Simulation summary

We ran ωB97X-D3(BJ) on the gas-phase protolysis Ta(OH)Br4 + H2O → Ta(OH)2Br3 + HBr and found that its reacting Ta-Br bond length in reactant 1 is 2.43 Å, its Ta–Br Mayer bond order in the first reactant (reacting bond) is 1.20, its Hirshfeld charge of Ta in the first reactant is 0.59 e, its separation between the H and O atoms of the second reactant's reacting bond is 0.96 Å and its MBO(H–O) for the reacting bond in the second reactant is 1.00.